Simulation summary

grossite calcium dialuminate, Li<sub>Ca</sub>; r2SCAN with HSE06 band edges; PL FWHM (300 K, electron capture, initial charge 0): 0.77 eV
NaY(PO4)F (C2/m), Mg on Y's site; r2SCAN with HSE06 band edges (remark: further charges may be stable); PL FWHM (300 K, electron capture, initial charge 0): 0.86 eV